First-principles data

Calculations on Zr replacing Cd in greenockite (CdS) (1 out of 18) with SCAN+rVV10 (remark: doubtful: the moment doesn't fit the electron count, so bands are partly filled on this k-mesh) yield a net spin moment of the cell of 1.749 μB and a largest spin moment on one atom of 1.001 μB.

With PBEsol, we obtain for the neutral B self-interstitial in BaBAsO5 (space group No. 152) (supercell size: 24 atoms) a net spin moment of the cell of 1 μB and a largest spin moment on one atom of 0.148 μB.

Calculations on Sb substituting for Si (site 2 of 2) in SiO2 (space group Cc) (1 in 12) with N12 yield a net spin moment of the cell of 1 μB and a largest spin moment on one atom of 0.225 μB.

With PBEsol, we obtain for a neutral Te vacancy defect (site 1 of 3) in Sr6SeTe5 (space group No. 12) (supercell size: 36 atoms) (remark: doubtful: the moment doesn't fit the electron count, so bands are partly filled on this k-mesh) a net spin moment of the cell of 0.750 μB and a largest spin moment on one atom of 0.019 μB.

Calculations on a neutral Na-on-Ni antisite in Na2NiSnO4 (space group No. 10) (supercell size: 32 atoms) with r²SCAN yield a net spin moment of the cell of 5 μB and a largest spin moment on one atom of 1.484 μB.

Calculations on a neutral Mn vacancy defect (next to 12 Mn) in Mn7Fe (space group No. 225) (supercell size: 32 atoms) with PBEsol (remark: doubtful) yield a net spin moment of the cell of 1.722 μB and a largest spin moment on one atom of 1.298 μB.

With r²SCAN, we obtain for Na replacing Ti in orthorhombic BaTiO3 (1 out of 8) a net spin moment of the cell of 3 μB and a largest spin moment on one atom of 0.278 μB.

With r2SCAN+rVV10, we obtain for Au replacing Si (site 1 of 3) in orthorhombic BaSi2 (1 out of 32) a net spin moment of the cell of 1 μB and a largest spin moment on one atom of 0.103 μB.

Calculations on S replacing Br (site 1 of 4) in MoBr3 (space group No. 59) (1 out of 24) with LDA yield a net spin moment of the cell of 1 μB and a largest spin moment on one atom of 1.672 μB.

With rVV10, we obtain for P replacing S (site 4 of 6) in ZrSn3S6Se2 (space group No. 156) (1 out of 18) a net spin moment of the cell of 1 μB and a largest spin moment on one atom of 0.362 μB.

With r²SCAN, we obtain for a neutral Zn vacancy in Mg2ZnO3 (space group P-3m1) (24-atom cell) a net spin moment of the cell of 2 μB and a largest spin moment on one atom of 0.216 μB.

Calculations on a neutral Mg vacancy in MgCd2HgS4 (space group P3m1) (32-atom cell) with HSE06 (remark: doubtful) yield a net spin moment of the cell of 1.999 μB.